First-principles data

formula; symmetry; method; result; measured
Au2Sc; I4/mmm; r²SCAN; "crystal density 13.25 g/cm^3; energy relative to competing phases -94 meV atom⁻¹; electronic DOS g(EF) 0.34 per eV per atom"; -
AlSi2VW8; P4_2/mmc; r²SCAN; "crystal density 15.04 g/cm^3; cohesion energy 6.93 eV atom⁻¹; electronic DOS g(EF) 0.446 per eV per atom"; -
Li5CuI6; P31m; r2SCAN+D4; "crystal density 3.76 g/cm^3; energy relative to competing phases 35 meV atom⁻¹"; -
TaSb2; C2/m; r²SCAN; "crystal density 10.33 g/cm^3; energy relative to competing phases -55 meV atom⁻¹; cohesion energy 4.53 eV atom⁻¹; electronic DOS g(EF) 0.11 per eV per atom"; -
CuSe2Y; P3m1; r2SCAN+rVV10; "crystal density 5.66 g/cm^3; energy relative to competing phases 14 meV atom⁻¹; cohesion energy 4.89 eV atom⁻¹"; CuSe2Y (trigonal, P-3): density 5.57 g/cm³ (X-ray)
B2SSe; R3m; r2SCAN+rVV10; "crystal density 3.68 g/cm^3; energy relative to competing phases 31 meV atom⁻¹; cohesion energy 4.92 eV atom⁻¹"; -
CaBiO3; R3; r2SCAN+rVV10; "crystal density 6.67 g/cm^3; energy relative to competing phases 24 meV atom⁻¹; cohesion energy 4.72 eV atom⁻¹"; -
Bi2CaO4; I4/mmm; r²SCAN; "crystal density 7.19 g/cm^3; cohesion energy 4.39 eV atom⁻¹"; -
NiP4Si3; I-42m; r2SCAN+rVV10; "crystal density 3.22 g/cm^3; energy relative to competing phases -19 meV atom⁻¹; cohesion energy 4.49 eV atom⁻¹"; -
CaLaAl2Si2; P-6m2; r²SCAN; "crystal density 3.52 g/cm^3; energy relative to competing phases 25 meV atom⁻¹; cohesion energy 4.33 eV atom⁻¹; electronic DOS g(EF) 0.40 per eV per atom"; -
K2NbO3F; I4mm; r2SCAN+rVV10; "crystal density 3.74 g/cm^3; energy relative to competing phases 4 meV atom⁻¹; cohesion energy 5.45 eV atom⁻¹"; -
LuPdZn; P-62m; GGA-PBE; "crystal density 10.06 g/cm^3; energy relative to competing phases 9 meV atom⁻¹; cohesion energy 3.72 eV atom⁻¹; electronic DOS g(EF) 0.72 per eV per atom"; -